Computed values

Calculations on Ba2Ca2ZnCdS6 in Amm2 with PBEsol+D3(BJ) (remark: doubtful: it includes the strain energy of another functional's geometry) yield a ΔE_mix vs. Cmcm BaCaZnS3 and Cmcm BaCaCdS3 of 2.368 meV per atom.